{"formula": "S6 Sn3 Te2 Ti1", "sg": "P3m1, trigonal", "case": "Cl at the S position (site 3 of 6), site fraction 1/24", "xc": "HSE06+D3(BJ)", "remark": "doubtful: it includes the strain energy of another functional's geometry", "ΔE_sub [eV]": 0.36}
{"formula": "Ge3 N4", "sg": "I-43d, cubic", "xc": "TM", "atomic volume [Å^3/atom]": 11.2}
{"formula": "Au1 La4 Pt3", "sg": "Pm-3m, cubic", "case": "neutral Au on the La site (next to 2 Au and 4 Pt), 32-site supercell, all Δμ = 0 relative to the elemental phases", "xc": "PET-MAD-S 1.6 (machine-learned potential)", "formation energy E_f [eV]": 2.02}
{"formula": "Ba1 Cu2 O4", "sg": "I4_1/a, tetragonal", "case": "neutral Ba vacancy, 28-site supercell, all Δμ = 0 relative to the elemental phases", "xc": "DFT (r2SCAN)", "formation energy E_f [eV]": 9.60}
{"formula": "S2 Se6 Ta1 W3", "sg": "Pm, monoclinic", "case": "neutral W on the Se site (site 5 of 6), supercell of 24 atoms", "xc": "rVV10", "N(E) within ~0.4 eV of EF [states/eV per atom]": 0.447}
{"formula": "Pd1 V2", "sg": "P4/nmm, tetragonal", "xc": "DFT (r2SCAN)", "compression modulus [GPa]": 192}
{"formula": "As1 Cl1 Se1", "sg": "C2/m, monoclinic", "case": "2D sheet, layer count 3", "xc": "r2SCAN+D3(BJ)", "E_vac − E_VBM [eV]": 6.14}
{"formula": "Co9 Ta2 W1", "sg": "P4/mmm, tetragonal", "case": "neutral W vacancy, supercell of 48 atoms", "xc": "r2SCAN+rVV10", "N(E) within ~0.4 eV of EF [states/eV per atom]": 0.935}
{"formula": "(100)-oriented Al1 Ga1 N2 surface", "sg": "Pca2_1, orthorhombic", "case": "8.2 Å slab", "xc": "DFT-PBEsol", "E_vac − E_VBM [eV]": 5.72}
{"formula": "Ga1 In2 S1 Se2", "sg": "P3m1, trigonal", "xc": "r2SCAN+D3(BJ)", "computed widest band gap in the vicinity of the Fermi level [eV]": 0.588, "computed gap between the highest occupied and lowest unoccupied levels [eV]": 0.588}
{"formula": "(10-10)-oriented Pt2 Rh1 Sc4 Zn1 surface", "sg": "R-3m, rhombohedral", "case": "6.6 Å slab", "xc": "DFT (LDA)", "N(E) within ~0.2 eV of EF [states/eV per atom]": 0.785}
{"formula": "(001)-oriented Ba1 In2 Rh1 surface", "sg": "Cmcm, orthorhombic", "case": "8.0 Å slab", "xc": "DFT-PBEsol", "surface energy σ [J m-2]": 0.90}
{"formula": "I2 K1 O6 Rb1", "sg": "Pm, monoclinic", "case": "neutral interstitial H atom, 30-site supercell, all Δμ = 0 relative to the elemental phases", "xc": "AM05", "remark": "doubtful: it includes the strain energy of another functional's geometry", "formation energy E_f [eV]": 2.37}
{"formula": "MgHgSe2", "sg": "Pmn21", "xc": "DFT-PBEsol", "ΔEf [eV atom⁻¹]": -0.70}
{"formula": "Zr3C2Sn MAX phase", "case": "Hf at the Zr position (3-fold site), site fraction 1/18", "xc": "r2SCAN+SOC", "ΔE_sub [eV]": 0.06}
{"formula": "Bi1 Sb1 Te3", "sg": "Pmn2_1, orthorhombic", "xc": "r2SCAN+D4", "remark": "doubtful: it includes the strain energy of another functional's geometry", "ΔEf [eV atom⁻¹]": -0.16}
{"formula": "Ag2 Br1 Cl3", "sg": "Pm, monoclinic", "xc": "r2SCAN+D4", "ΔEf [eV atom⁻¹]": -0.52}
{"formula": "Ba2MgF6", "sg": "I4/mmm", "case": "(100) surface, 4.0 Å film", "xc": "optPBE-vdW", "remark": "doubtful: it includes the strain energy of another functional's geometry", "surface energy σ [J m-2]": 0.53}
{"formula": "HgSbP", "sg": "P3m1", "case": "Bi substituting for Sb, 1 in 9", "xc": "DFT (LDA)", "N(E) within ~0.4 eV of EF [states/eV per atom]": 0.317}
{"formula": "K1 S2 Sc1", "sg": "R-3m, rhombohedral", "xc": "DD-RSH-CAM", "computed widest band gap in the vicinity of the Fermi level [eV]": 3.543, "computed gap between the highest occupied and lowest unoccupied levels [eV]": 3.543}
{"formula": "(101)-oriented Al1 Cu1 Se2 surface", "sg": "P4_2/m, tetragonal", "case": "8.3 Å slab", "xc": "PBEsol+D3(BJ)", "electron affinity (EA) [eV]": 3.74}
{"formula": "MnSnSe4", "sg": "P2/m", "case": "sheet, 1 layer", "xc": "PBEsol+SOC", "WF [eV]": 5.63}
{"formula": "Cu4 La3 Pt2", "case": "(001)-oriented film, thickness ≈ 8 Å, indexed as {10-11} in the underlying hexagonal cell, Au substituted for the outermost Cu", "xc": "MVS", "computed band-gap energy [eV]": 0.00}
{"formula": "Ca2 Rh1 Zn3", "sg": "P6_3/mmc, hexagonal", "xc": "DFT (r2SCAN)", "atomic volume [Å^3/atom]": 18.7}